{"compound": "PbCrO(BO3)", "space_group": "Pnma, no. 62", "system": "(100) surface, terminated by O (out of 3 O) over B, 2 O (out of 3 O) and O", "method": "r2SCAN+U", "filled surface-state level above Ev [eV]": 0.33, "depth of empty surface states below the conduction band minimum [eV]": 0.97, "azimuthally averaged tensile surface stress [N/m]": -0.9}
{"compound": "zinc tin oxide (ZnSn2O5)", "space_group": "Cmcm, no. 63", "system": "Zn_i", "method": "HSE06", "remark": "further charges may be stable", "(+2/+1) thermodynamic transition level above the valence band edge [eV]": 2.65, "(+2/+1) thermodynamic transition level below the conduction band edge [eV]": 0.09, "(+1/0) thermodynamic transition level above the valence band edge [eV]": 2.72, "(+1/0) thermodynamic transition level below the conduction band edge [eV]": 0.02}